Simulation summary

At the DFT (r2SCAN) level, Y3Ni6Cu2 (space group Im-3m, no. 229) shows an average surface energy γ_avg of the Wulff particle of 1.585 J/m², a flatness of the minimum-surface-energy crystal shape of 1, a crystal elongation from the Wulff construction of 1, an equilibrium crystal shape (ECS) sphericity Ψ of 0.94 and an energy of formation for a particle 5 nanometres in size of -0.129 eV/atom.
At the BEEF-vdW, on RPBE's structures level, MnFeCo2P2(102) surface (space group Pmc2_1, no. 26) shows an E_ads(O) from BEEF-vdW of -0.47 eV.
At the r²SCAN+U level, Y7Cu16FeO32 (space group C2, no. 5) shows a shear elastic modulus of 70 GPa and an E of 185 GPa.
According to r²SCAN+D4, orpiment (arsenic trisulfide) has a calculated energy gap of 2.15 eV. When As2S3 (P21/c) is measured, the band gap is 2.5 eV (monoclinic).